DFT results

Q: What does MACE-MPA-0 (machine-learned potential) give for Ga1 Mg1 Ru1 (Pmmm) (+2.4% biaxial strain in the (100) plane, other dimensions held)?
A: The frequency of the lowest Γ-point optical mode (negative values denote imaginary frequencies) is 130.4 cm-1.

Q: What does r2SCAN meta-GGA give for Hf5 S1 (C2/m)?
A: The frequency of the lowest Γ-point optical mode (negative values denote imaginary frequencies) is -140.6 cm-1.

Q: What does B3LYP give for Li2 S2 Si1 Te2 Zn1 (C2)?
A: The frequency of the lowest Γ-point optical mode (negative values denote imaginary frequencies) is 76.43 cm-1.

Q: What does r2SCAN meta-GGA give for S1 V1 (Pnma) (+1% biaxial strain in the (001) plane, other dimensions held)?
A: The frequency of the lowest Γ-point optical mode (negative values denote imaginary frequencies) is 90.22 cm-1.

Q: What does vdW-DF2 give for F4 Mo1 N2 (P-1) (remark: doubtful: the result may have an error that comes from the set-up or the analysis)?
A: The frequency of the lowest Γ-point optical mode (negative values denote imaginary frequencies) is -854.4 cm-1.

Q: What does DFT (PBEsol) give for CoPdNi4 (P3m1) (+2.4% uniaxial strain along [11-20])?
A: The frequency of the lowest Γ-point optical mode (negative values denote imaginary frequencies) is 66.96 cm-1.

Q: What does r2SCAN+D3(BJ) give for ordered Ti0.25Zr0.75Se0.25Te1.75 (Pm)?
A: The frequency of the lowest Γ-point optical mode (negative values denote imaginary frequencies) is 24.89 cm-1.

Q: What does DFT (PBEsol) give for Ru3 Si1 Zn2 (Cmmm) (on the lattice of Ru3Al2Si)?
A: The frequency of the lowest Γ-point optical mode (negative values denote imaginary frequencies) is 64.00 cm-1.

Q: What does optPBE-vdW give for ordered W0.5Mo0.5Al (Pmmm)?
A: The frequency of the lowest Γ-point optical mode (negative values denote imaginary frequencies) is -105.5 cm-1.

Q: What does HSE06 hybrid DFT give for scheelite-type YVO4 (I41/a)?
A: The frequency of the lowest Γ-point optical mode (negative values denote imaginary frequencies) is 150.3 cm-1.

Task: estimate the rVV10 result for SnTi2Se6 (R-3).
Answer: frequency of the lowest Γ-point optical mode (negative values denote imaginary frequencies) 45.14 cm-1

Task: estimate the r2SCAN meta-GGA result for Ag3 Pt1 (Pm-3m) (-1% biaxial strain in the (111) plane).
Answer: frequency of the lowest Γ-point optical mode (negative values denote imaginary frequencies) 111.9 cm-1

Task: estimate the r2SCAN meta-GGA result for Co1 Hg1 Mg2 Zn2 (C2/m) (on the lattice of Mg2CoZn2Cu).
Answer: frequency of the lowest Γ-point optical mode (negative values denote imaginary frequencies) 36.24 cm-1

Q: What does r2SCAN meta-GGA give for Ag1 Ba1 Cl6 (R-3m)?
A: The frequency of the lowest Γ-point optical mode (negative values denote imaginary frequencies) is -65.77 cm-1.

Task: estimate the rVV10 result for orthorhombic CuTe.
Answer: frequency of the lowest Γ-point optical mode (negative values denote imaginary frequencies) 64.19 cm-1

Task: estimate the HSE06 hybrid DFT result for Heusler MnCo2Sn (-3% biaxial strain in the (001) plane) (remark: doubtful).
Answer: frequency of the lowest Γ-point optical mode (negative values denote imaginary frequencies) 149.9 cm-1

Task: estimate the PET-OMAD-S (machine-learned potential) result for ordered HgS0.8Te0.2 (I-4m2).
Answer: frequency of the lowest Γ-point optical mode (negative values denote imaginary frequencies) 14.28 cm-1

Task: estimate the r2SCAN meta-GGA result for O4 Sb1 Y1 (I41/a).
Answer: frequency of the lowest Γ-point optical mode (negative values denote imaginary frequencies) 96.03 cm-1

Q: What does DFT (PBEsol) give for Ag1 Sr2 (Pnnm) (at 2 GPa)?
A: The frequency of the lowest Γ-point optical mode (negative values denote imaginary frequencies) is 33.76 cm-1.

Q: What does PET-OMat-S (machine-learned potential) give for Ag1 I5 Na4 (Immm)?
A: The frequency of the lowest Γ-point optical mode (negative values denote imaginary frequencies) is -32.28 cm-1.

Q: What does SevenNet-0+D3(BJ) (machine-learned potential) give for Ba1 Mg1 O6 Se2 (R-3)?
A: The frequency of the lowest Γ-point optical mode (negative values denote imaginary frequencies) is 64.55 cm-1.

Task: estimate the MACE-MPA-0 (machine-learned potential) result for Li2Tl2STe3 (C2) (-1% biaxial strain in the (001) plane).
Answer: frequency of the lowest Γ-point optical mode (negative values denote imaginary frequencies) 34.87 cm-1

Q: What does DFT (PBEsol) give for C2 Hf3 N2 Nb1 (P-6m2)?
A: The frequency of the lowest Γ-point optical mode (negative values denote imaginary frequencies) is 96.04 cm-1, the e-ph resistivity at 300 K (I ∥ ab) is 29.08 μΩ cm, the c-axis ρe-ph at 300 K is 24.11 μΩ cm, the electron-phonon mass enhancement parameter λ is 0.333 and the electron mean free path at 300 K is 8.149 nm.

Task: estimate the PET-MAD-S 1.6 (machine-learned potential) result for Cs1 Na2 Sb1 (R-3m).
Answer: frequency of the lowest Γ-point optical mode (negative values denote imaginary frequencies) 46.35 cm-1